Calculated properties

Q: What does GW (G0W0@PBEsol) give for ZnMg3O4 (space group P3m1) (under biaxial strain of +3% in the (11-20) plane)?
A: The calculated band gap is 3.81 eV.

Task: estimate the PBE+D3(BJ) result for Mo3WS8 (space group Pmm2) (under biaxial strain of +2% in the (010) plane).
Answer: calculated band gap 0.64 eV

Task: estimate the HSE result for GeSi3O8 (space group R3m).
Answer: calculated band gap 6.59 eV

Q: What does GW (G0W0@PBE) give for MoWSeTe3 (space group P3m1)?
A: The calculated band gap is 0.98 eV.

Q: What does GGA-PBE give for NaCa (space group P4/mmm)?
A: The calculated band gap is 0.00 eV.

Task: estimate the DFT-LDA result for Sn2Ge2SSe3 (space group Pm) (under 4 GPa pressure) (remark: doubtful: the gap is so narrow that the bands may be crossed or inverted).
Answer: calculated band gap 0.14 eV

Task: estimate the GGA-PBE result for ZrHfSe4 (space group I-4m2) (uniaxially strained by -3% along [001]).
Answer: calculated band gap 0.00 eV

Task: estimate the GGA-PBE result for SnSiC2 (space group P3m1) (under biaxial strain of +1.2% in the (0001) plane).
Answer: calculated band gap 1.15 eV